Calculations on an In atom (neighbours O at 2.09, 2.13, 2.16, 2.23, 2.26 and 2.51 Å; nearest metal Ga at 3.12 Å; 3.73 Å from the defect) at an O vacancy holding one H (charge 0; as H on metal; the missing O was bonded to 1 In, 1 Ga and 1 Zn; nearest metals Ga at 1.7 Å, Zn at 2.2 Å, In at 2.6 Å, Zn at 3.1 Å and Zn at 3.5 Å) in amorphous InGaZnO4 of low density (5.53 g/cm³) with LAK on r2SCAN geometries (remark: not checked against measurements; a learned potential made the glass; the isotropic part lacks core polarization; this form is never the stable one in HSE06) yield an isotropic hyperfine constant A_iso of ¹¹⁵In of 38.1 MHz, a smallest-magnitude principal value of the ¹¹⁵In hyperfine tensor of 37.3 MHz, a middle eigenvalue of the In-115 hyperfine matrix (ordered by magnitude) of 37.7 MHz and a largest-magnitude principal value of the ¹¹⁵In hyperfine tensor of 39.4 MHz.